DFT results

When the reaction H₃PO₄ + Si(OH)₄ → H₂O + Si(OH)₃(OP(O)(OH)₂) in water (purely implicit solvation in pure water, undissociated molecules at 1 M) is calculated with ωB97M-V/C-PCM//B3LYP-D4 (remark: checked against only a few measurements), the ΔG of reaction (25 °C) is 5.6 kJ mol⁻¹. When the formation of Ir(CH₃C(O)CC(CH₃)O)(acac)* and OH* from Ir(acac)2* and O* on Ir(211) (acac: acetylacetonate) is calculated with rev-vdW-DF2 (remark: this method missed its lab check; the barrier may be too low, as DFT didn't follow the whole path; the barrier may be far too high, as the path may not begin at the reactant's lowest pose), the activation barrier from reactants adsorbed at infinite separation is 2.31 eV.